N1 W2 (P6_3/mmc), N 1s core level, reference: TiN, in space group 225 | DFT (r2SCAN) | electron binding energy with the Fermi level taken as zero: 398.05 eV | binding energy shift ΔEB: 0.88 eV | core-level shift excluding final-state screening: 0.84 eV | screening contribution to ΔEB: 0.04 eV